the aqueous equilibrium [Ba(C3H3O4)(H2O)8]⁺ ⇌ [Ba(C3H2O4)(H2O)8] + H⁺, ligand, in any protonation state: malonate / LC-ωPBE-D3(BJ)/SMD//B3LYP-D4 with no outer waters and a literature proton hydration energy (remark: the same calculation in ωB97M-V/SMD missed its lab check; the method's mean absolute error on like measurements is 4.1 log units) / pKa at 25 °C 9.5
wurtzite GaN with Mg on 8.33% of the cation sites and Ta on 4.17% of the cation sites, stress-free, one quasi-random Ga42Mg4Ta2N48 cell, lowest unconstrained path found for polarization reversal in 48 formula units / DFT-r2SCAN (remark: not checked against measurements) / switching barrier 105.2 meV per formula unit
the gas-phase ligand exchange Ti(CH3)2I2 + Al(CH3)3 → Ti(CH3)3I + Al(CH3)2I / PBE0-D3(BJ)//ωB97X-D3(BJ) (remark: not checked against measurements) / reaction enthalpy at 298 K 17.6 kJ/mol
unfunctionalized AlN(10-10), ordered monolayer of the phosphonic acid C6H6F9O3P (R-PO(OH)2 → RPO3H* + H*, R = 1H,1H,2H,2H-perfluorohexyl, H* on a surface anion), surface density 2.59 molecules per nm², 2 in each cell / BEEF-vdW on rev-vdW-DF2 geometries (remark: this kind of calculation missed its lab check; such changes were mostly too negative; protons moved, so the layer isn't quite the equation's product) / change in work function on coating (the step in the vacuum level, with no band bending) 2.34 eV
gas-phase dissociation Pd(allyl)2 → Pd(allyl) + allyl / CCSD(T)//ωB97X-D3(BJ) (remark: not checked against measurements) / bond dissociation energy at 0 K 3.26 eV
amorphous gallium zinc oxide with an atomic Ga:Zn ratio of 1:2, Ga atom (bonded to 4 O at 1.83 to 1.87 Å) (the 2nd highest in coupling of 3 such), melt-quench model no. 5, without defects / LAK on r2SCAN geometries (remark: such values missed their lab check; a learned potential made the glass) / quadrupole coupling C_Q of ⁷¹Ga 11.7 MHz
bare Ta(110) surface, Br atom (bonded to 4 Ta of the surface) of reacted HBr (split into Br (on Ta) and H (on Ta)), surface coverage 0.81 nm⁻² / PBEsol ΔSCF on r2SCAN+rVV10 geometries (remark: other products may be lower) / core-level Br 3d5/2 binding energy (from the Fermi level, calibrated to one measured line) 70.13 eV
F-terminated m-HfO2(-111) (18.3 F nm⁻²), C atom (bonded to 3 H and C) of intact adsorbed BuSH, surface coverage 0.76 nm⁻² / r2SCAN ΔSCF on r2SCAN+rVV10 geometries (remark: not checked against measurements; the surface is metastable, as it has a lower form; a bond of the surface opens) / core-level C 1s binding-energy shift (relative to C bonded to 3 H and C in gaseous BuSH) -0.31 eV / initial-state part of the C 1s shift (relative to C bonded to 3 H and C in gaseous BuSH) 0.54 eV / final-state (screening) part of the C 1s shift (relative to C bonded to 3 H and C in gaseous BuSH) -0.85 eV